{"formula": "Zr2C", "sg": "P-3m1", "xc": "LDA", "density of electronic states g(E) within roughly 0.2 eV on either side of the Fermi level [states/eV per atom]": 0.737, "average band velocity magnitude at E_F [10⁵ m/s]": 2.865}
{"formula": "Cd6 Mg2 S7 Se1", "sg": "No. 156", "xc": "TASK", "hole eff. mass (directional harmonic avg.) [m_e]": 0.593}